DD-RSH-CAM gives Be on Bi's site in Aurivillius-phase SrBi2Ta2O9 in Cmc21 (remark: this method missed its lab check) a maximum stable charge state of 3 e and a lowest charge state that is stable of -1 e.